Calculated properties

crystal, symmetry, system, method, remark, formation enthalpy [eV]
NbW2S3Se3, -, "neutral tungsten monovacancy (VW) (site 2 of 2) in a sheet, 27-atom supercell, referenced to the pure elements", DFT (PBEsol), -, 5.31
Ga2AsP, P-4m2, "neutral Ga vacancy (next to 4 P), 32-atom cell, from the pure elements", DFT (PBE), -, 3.93
MgLa6In, "Cm, no. 8", "neutral lanthanum self-interstitial (La_i), 24-atom supercell, referenced to the pure elements", DFT (PBE), -, 1.33
ordered Si0.5Ge0.5, "Cm, no. 8", "neutral silicon monovacancy (VSi) (site 6 of 6), supercell of 36 atoms, under silicon-rich conditions", MACE-MPA-0 (machine-learned potential), -, 2.24
ordered Ga0.5Al0.5P0.25As0.75, "P3m1, no. 156", "neutral phosphorus self-interstitial (P_i), 32-atom supercell, referenced to the pure elements", DFT (PBEsol), doubtful: it includes the strain energy of another functional's geometry, 2.25
Cd2AsPSe6, -, "neutral selenium antisite on the cadmium site (SeCd) (site 2 of 2) in a sheet, 30-atom supercell, referenced to the pure elements", WC, doubtful: it includes the strain energy of another functional's geometry, 2.45
MgSn3Zn2O6, "Pm, no. 6", "neutral tin monovacancy (VSn) (site 3 of 3), 24-atom supercell, referenced to the pure elements", vdW-DF-C09, doubtful: it includes the strain energy of another functional's geometry, 2.04
CoAgAl2, P4/mmm, "neutral Ag vacancy, 32-atom cell, from the pure elements", PW91, doubtful: it includes the strain energy of another functional's geometry, 0.26
ordered Ta0.5Nb0.5N, "P31m, no. 157", "neutral niobium monovacancy (VNb) (6-fold site), 36-atom supercell, referenced to the pure elements", DFT-LDA, doubtful: it includes the strain energy of another functional's geometry, 4.81
In2AlPAs2, "Cm, no. 8", "neutral phosphorus monovacancy (VP), 30-atom supercell, referenced to the pure elements", DFT (PBEsol), doubtful, 2.91
MgSc2Ga2, "P4/mbm, no. 127", "neutral magnesium antisite on the scandium site (MgSc), 30-atom supercell, referenced to the pure elements", DFT (PBEsol), -, 1.03
In2AlP2As, "Imm2, no. 44", "neutral aluminum monovacancy (VAl), 30-atom supercell, referenced to the pure elements", vdW-DF-cx, doubtful: it includes the strain energy of another functional's geometry, 4.23